| Compound | Space group | System | Functional | Remark | Result |
|---|---|---|---|---|---|
| InAlP2 in space group P-4m2 doped to 6.8×10²⁰ cm⁻³ with Se on the P sublattice (3.12% of sites) | - | ordered alloy, periodically repeated neutral dopants, lattice constants fixed at the undoped r2SCAN values, no SOC | HSE06 on r²SCAN geometries | not checked against measurements | Fermi level position above the conduction band edge of the undoped host in the rigid-band approximation (RBA) at the same electron count 0.297 eV; rigid-band density of states at the Fermi level of the undoped host at the same electron concentration 4.6e+21 per eV per cm³ |
| WF6 adsorbed on GaN(10-10), with one OH on each top Ga and one H on each top N | - | coverage 1.01 per nm², intact | r²SCAN+rVV10 | not checked against measurements; at best metastable, as a reacted form is lower in r2SCAN+rVV10; a bond of the surface opens | adsorption energy E_ads (negative = exothermic) -1.43 eV |
| Co(0001) (clean) | - | band of the Mo-Cl stretch of Cl bonded to Mo (one mode per cell) at the reacting site after the step MoO2Cl2 → MoO2Cl* + Cl*, slab model with a cell area of 0.8 nm² | r²SCAN+rVV10 | such values missed their lab check in r2SCAN+rVV10; the product may have lower forms | ω_harm 403 cm⁻¹ |
| ordered Sc0.125Al0.875N | Cm | point defect Pb_Sc, chemically ordered alloy | DD-RSH-CAM | - | Pb–N nearest-neighbour bond length for charge +1 2.09 angstrom; Pb off-site displacement, q = +1 0.05 angstrom; Pb–N nearest-neighbour bond length for charge 0 2.19 angstrom; Pb off-site displacement, q = 0 0.12 angstrom; Pb–N nearest-neighbour bond length for charge -1 2.22 angstrom; Pb off-site displacement, q = -1 0.18 angstrom |
| RuAl | Pm-3m | Rh migration by the vacancy mechanism, on Al's site, paired with a vacancy of Al | DFT (r2SCAN) | not checked against measurements; a lower, disordered structure isn't counted; the vacancy wasn't relaxed in its final electronic state; in the lowest pair an atom of Ru has filled the Al vacancy and left its own site empty | E_b(solute–vacancy), with E_b > 0 for attraction 0.75 eV |
| second transition state in the aqueous cleavage of the Si-Si bond of Si(OH)F-Si on an edge of a ten-atom cage cut from silicon and capped with H, as on a (100) face (a cluster model of silicon) by acid hydrolysis with H3O⁺ | - | 3 further explicit waters, etchant at 1 mol/L, associative path; at this point: H transfer | ωB97M-V/SMD//B3LYP-D4 | - | Wiberg bond index of the Si–Si bond to the leaving group 0.79; IAO atomic charge at the Si centre 1.26 e; partial charge on the leaving silicon from intrinsic atomic orbital analysis -0.12 e |
| a-In-Zn-O (cation ratio In:Zn = 1:2) | - | O atom (bonded to 2 In and 1 Zn; to 2 In and 2 Zn without the defect; 3.26 Å from the defect) at an O vacancy holding one H (charge -1; as H on metal; the missing O was bonded to 3 In and 2 Zn; nearest metals In at 1.8 Å, Zn at 2.1 Å, In at 2.3 Å, In at 2.8 Å and Zn at 2.9 Å) | DFT (r2SCAN) | not checked against measurements; a learned potential made the glass; it may ionize in a larger cell; metals trap two of the electrons, and in HSE06 such forms are almost never as stable as charge +1; without the cell's charged background, about 0.2 eV higher per unit of positive charge; with the core hole its sign may differ | O 1s binding energy shift in the initial-state approximation, relative to the O mean in the pristine film -0.27 eV; O 1s BE shift (initial state only, same atom, defective minus pristine) -0.18 eV |
| splitting of Mo(PF3)2* into Mo(PF3)* and PF3* on the Mo5Si3(110) surface with silicon as the outermost layer | - | - | rev-vdW-DF2 | this method missed its lab check; an earlier saddle may be higher | activation energy from the adsorbed reactant 1.80 eV |
| YAG (Al5Y3O12) | - | point defect Cl_i, under the most favourable growth conditions for the dopant, Δμ_Cl = -1.2 eV relative to the elemental phase | r²SCAN with HSE06 band edges | a lower state may be missing; an unsure finite-size correction; not checked against measurements | formation energy (charge +5, Fermi level at VBM) 1.96 eV; formation energy (charge +4, Fermi level at VBM) 2.24 eV |
| amorphous HfO2 with 6.7 F per nm² | - | O atom (bonded to C, and to 2 Hf of the surface) of intact adsorbed HCOOH, coverage 0.84 per nm² | HSE06 ΔSCF on r²SCAN+rVV10 geometries | its lab check passed, but had no case like this; one small patch, and a learned potential made the glass; the surface is metastable, as it has a lower form; at best metastable, as a reacted form is lower; a bond of the surface opens | O 1s core-level binding energy (CLBE, from the surface's pre-adsorption vacuum level, aligned to one measured peak) 539.06 eV; O 1s core-level shift with respect to the substrate line 3.43 eV |
| V2N | P-31m | Li migration by the vacancy mechanism, on V's site, paired with a vacancy of V | DFT (r2SCAN) | a structure wasn't relaxed in its final electronic state | Q_Bader(Li), lowest-energy state 0.85 e; magnetic moment of the lithium atom in the minimum-energy configuration 0 μ_B; defect-induced volume change upon relaxation, lowest-energy state -4.0 Å3; shortest Li-N distance in the lowest-energy state 1.96 angstrom |
| initially bare NiSi(010), in the setting Pnma, whose b is the shortest axis, after adsorbing 14.2 N per nm² | - | 1.13 nm² cell | r²SCAN+rVV10 | a rebuilt layer, which a real surface needn't reach; from a provisional projection; the starting surface has a lower form | initial-state average ICOHP of the back bonds to Ni left unbroken, for surface Si that gains 3 added N neighbors -1.94 eV; mean ICOHP per intact Si–Ni back bond in the modified surface, surface Si carrying 3 added N -1.63 eV |
| InSb (space group F-43m) doped with 9.0×10²⁰ cm⁻³ Cd occupying 6.25% of the In sublattice | - | without spin-orbit coupling, r2SCAN+rVV10 cell size and shape kept as before doping, periodically spaced neutral dopants | LAK on r²SCAN geometries | not checked against measurements | shift of the valence band maximum on doping, referenced to the host atomic cores 0.108 eV; remaining spectral weight at the top of the valence band 98 %; fraction of the valence band edge state on cadmium 2.2 %; energy shift of the bottom of the conduction band on doping, with the cores of the host atoms lined up 0.116 eV; spectral weight retained by the conduction band edge 98 %; cadmium character of the conduction band edge 2.2 % |
| SiGe (space group F-43m) doped with 3.7×10²⁰ cm⁻³ O occupying 1.56% of the Ge sublattice | - | ordered alloy, periodic array of neutral dopants, at the undoped r2SCAN lattice, site symmetry mm2, no spin-orbit coupling | DFT (r2SCAN) | not checked against measurements; one dopant per cell can't show mixed charge states | number of free charge carriers in the host bands per impurity atom 0.00 |
| amorphous In-Ga-Zn-O (In:Ga:Zn = 2:2:1) | - | O atom (neighbours Ga at 1.89 Å (which has 4 O), Zn at 2.00 Å (4 O), Ga at 2.03 Å (5 O), In at 2.24 Å (6 O)), defect-free quenched configuration #7, spectral broadening 1 eV, measured ZnO peak used as the energy calibration standard | r²SCAN with a full core hole | such values missed their lab check; a learned potential made the glass | O K-edge XANES onset energy at σ = 0.25 Mb 532.74 eV; center of gravity of the O K-edge absorption from 528 to 548 eV 538.55 eV; O K-edge XANES peak energy (peak 1 of 3) 535.5 eV; O K-edge XAS peak position (peak 2 of 3) 538.5 eV; energy of the 3rd of 3 absorption maxima at the oxygen K edge 541.9 eV |
| V_O + N near the interface of amorphous SiO2 on single-layer MoS2 | - | within non-crystalline SiO2, 1.8 Å from interface no. 1 | HISS | one site in one model; not checked against measurements | passivation energy relative to molecular N2, E_F at mid-gap of single-layer MoS2, negative when exothermic -0.63 eV; passivation reaction energy (negative if exothermic) from NH3, releasing 3/2 H2 (Fermi level at mid-gap of monolayer MoS2) 0.60 eV |
| hydroxyl-covered wurtzite-type ZnO(0001) bearing 5.6 bridge-bonded OH groups per square nanometer | - | surface O atom (bonded to H and Zn, and to In of the adsorbate; donating an H bond to O; 0.6 Å above the adsorbate-free surface's top heavy atom) beside the adsorbed product of the step O-H* + InMe2(dmp) → O-InMe(dmp)* + CH4 (dmp = 3-dimethylaminopropyl), adsorbed at a surface density of 0.92 × 10¹⁴ per cm² | PBEsol ΔSCF on r²SCAN+rVV10 geometries | its lab check passed, but had no case like this; the slab has an unscreened polarization field; the slab's own field lowers the top's lines by roughly 0.2 eV against the substrate's; the product may have lower forms | O 1s core-level binding energy (CLBE, from the surface's pre-adsorption vacuum level, aligned to one measured peak) 534.18 eV; O 1s core-level shift with respect to the substrate line 0.65 eV |
| Ir interstitial in a-Ta2O5 | - | charge -1, Fermi level at the gap centre, ⟨lowest-energy site⟩ averaged over the simulation cells | PBEsol on r²SCAN geometries | not checked against measurements; a learned potential made the glass | E_sol (ref. bulk Ir) 3.83 eV; E_sol (ref. free Ir atom) -4.54 eV |
| P2O5-SiO2 glass with an atomic ratio Si:P of 8:1 (model composition Si32P4O74) | - | reaction P=O + HCl → P(Cl)-OH of one molecule with one P=O bond, for one 1.45 Å P=O bond chosen for a low-energy transition state, attacked P bonded to 4 O, double-bonded O to 1 P | PBE0-D3(BJ) on r²SCAN+rVV10 geometries | the glass is a bond-switching model; the highest of 2 saddles | calculated E_LUMO − E_HOMO at Γ for the TS cell 6.34 eV |
| h-BN | - | C_B–N_B center, at the measured lattice, charge -1, atom: N with 2 N at 1.45 to 1.46 Å, part of the defect | DFT (r2SCAN) | - | ground-state partial charge on nitrogen from Bader analysis -0.29 e; N Bader charge variation ΔQ with respect to the perfect lattice 1.93 e |
| In on Hf's site near the interface of amorphous HfO2 on amorphous In2O3 | - | 0.4 Å into the amorphous HfO2 from interface 1, at a site bonded to 6 O | hybrid DFT (HSE06) | one site in one model; shallow levels aren't counted | stable defect charge at E_F − E_V = 0, with E_V that of a-In2O3 1 e; equilibrium charge state at E_F = E_C in a-In2O3 -1 e |
| reaction TaH2(NH3)Cp2* → TaH2(NH2)Cp2* + H* on N-terminated ε-TaN(10-11) | - | - | harmonic transition-state theory on r²SCAN+rVV10//rev-vdW-DF2 | the same calculation in rev-vdW-DF2 missed its lab check on barriers; the saddle is mainly another motion than the bond's breaking | log10 of the backward rate constant in site⁻¹ s⁻¹ at 300 °C and unit coverages -12.1 |
| first intermediate in the aqueous cleavage of the Hf-O bond of Hf(OH)3-OY(OH)2(H2O) (a cluster model of doped or mixed HfO2) by HF with H3O⁺ | - | 3 further explicit waters, etchant at 1 mol/L, its parts already together, a path on which the metal first binds the new group; at this point: with the bond whole and a new group other than water on the metal | ωB97M-V/SMD//B3LYP-D4 | - | Wiberg bond order (WBO) of the hafnium–oxygen bond to the leaving group 0.42 |
| Ta at the coincidence-site interface joining W(001) to TiN(001) | - | one solute per 0.80 nm² of interface, lattice-matched at 8:9 surface cells with a 45° twist, mismatch strain of -0.2% and -0.2% taken up by TiN | DFT (r2SCAN) | not checked against measurements; an idealized interface, with no sites tried inside the TiN | free-surface segregation energy of a substitutional solute in bulk tungsten, segregated to the TiN fracture surface (negative if bound) 4.64 eV |
| Ir interstitial in a-Na2Si2O5 | - | charge +2, Fermi level at the gap centre, ⟨lowest-energy site⟩ averaged over the simulation cells | DD-PBE0 on r²SCAN geometries | not checked against measurements; a learned potential made the glass; an electronic state is unsure | E_sol (ref. free Ir atom) -4.30 eV |
| HNMe2 adsorbed on bare β-Si3N4(10-10) | - | undissociated, 0.76 molecules/nm² | HSE06-D3//r²SCAN+rVV10 | not checked against measurements; a bond of the surface opens | adsorption energy E_ads (negative = exothermic) -2.86 eV |
| amorphous In-Ga-Zn-O (In:Ga:Zn = 1:4:1) | - | O atom (of those within 4 Å) whose 1s level changes most at an O vacancy (charge +2) | LAK ΔSCF on r²SCAN geometries | not checked against measurements; a learned potential made the glass; most sites include a lasting rearrangement of the glass | O 1s binding energy shift scatter (1σ, 34 sites) 0.51 eV |
| aqueous conversion of [Co(C6H8N3O2)(H2O)3]⁺ (octahedral, quartet, ligand bound by 1 amine N, 1 carboxyl O and 1 ring N, protonated at ring N) to [Co(C6H8N3O2)(H2O)2]⁺ (square pyramidal, quartet, ligand bound by 1 amine N, 1 carboxyl O and 1 ring N, protonated at ring N) | - | balanced by liquid water; ligand, in any protonation state: L-histidinate | PBE0-D3(BJ)/SMD//B3LYP-D4 with no outer waters | not checked against measurements | ΔG⦵ at 25 °C 9.6 kJ/mol |
| diffusion of the pair of substitutional W and a vacancy on Cu sites in bulk θ-CuAl2 | - | - | DFT (r2SCAN) | not checked against measurements; the defect's lowest form includes an antisite, and might come apart; a path might leave an antisite behind | migration energy barrier 1.02 eV |
| an N vacancy near the interface of Si3N4 on Si(001) | - | 2.1 Å into the amorphous Si3N4 from interface 1 | hybrid DFT (HSE06) | one site in one model; shallow levels aren't counted; the defect moves or rebonds away from this site | equilibrium charge state for any Fermi level position in the Si gap 1 e |
| CH3CH2O on CH2CHCHCH2/Ru(0001) at a precoverage of 2.0 CH2CHCHCH2/nm² | - | periodic surface cell of 1.02 square nanometres | rev-vdW-DF2 | - | net atoms-in-molecules (AIM) charge of the adsorbate -0.53 e; adsorbate-induced work function change -0.32 eV; largest harmonic frequency of the adsorbed species 3005 cm⁻¹ |
| amorphous Al2O3 on amorphous InGaZnO4 | - | Zn atom (bonded to 4 O at 1.83 to 2.08 Å; 4.0 Å from the defect's centre; 2.4 Å into the amorphous InGaZnO4 from the interface) at C on O's site with added H (charge +7; 4.6 Å into the amorphous InGaZnO4 from the interface) in a stack | r²SCAN ΔSCF on HSE06 geometries | atoms' shifts narrowly missed their lab check; one small model of the interface; includes a wider rearrangement of the stack; an unsure alignment; atoms move off their sites | ΔBE(Zn 2p) vs. the interior mean of defect-free amorphous InGaZnO4 1.38 eV |